According to HSE06 on r2SCAN geometries, a Zn atom (bonded to 6 O at 2.04 to 2.46 Å) in InGaZnO4 (amorphous, quench rate = 3 K/ps) (defect-free, quenched sample 8) (remark: such values missed their lab check; a learned potential made the glass) has a quadrupole coupling C_Q of ⁶⁷Zn of -13.1 MHz.
According to r2SCAN ΔSCF on r2SCAN+rVV10 geometries, a Zr atom (in Cl3Zr; bonded to 3 Cl, and to O of the surface) of reacted ZrCl4 (split into Cl3Zr (on O) and Cl (on Si)) on dehydrated amorphous SiO2 surface exposing strained silicon atoms and bearing 1.4 free OH groups per square nanometer (coverage 0.69 per nm²) (remark: its lab check passed, but had no case like this; one small patch, and a learned potential made the glass; the surface is metastable, as it has a lower form; its calibration, in a metal, may not carry over; other products may be lower; less sure for a transition metal in a compound) has a core-level Zr 3d5/2 binding energy (from the vacuum level of the adsorbate-free surface, calibrated to one measured line) of 188.51 eV.